Calculated properties

r2SCAN with HSE06 band edges run on strontium gallium tantalate [I4/m], point defect H_{i} (remark: further charges may be stable) finished: transition level ε(−/+) measured from the VBM = 3.97 eV, transition level ε(−/+) measured down from the CBM = 1.69 eV
HSE06 run on Cs2In2(Te4O10)(TeO3)2 [P-1], (012) surface, ending in O over half a plane of Te and Cs, from the bulk band edges finished: ionization energy = 6.65 eV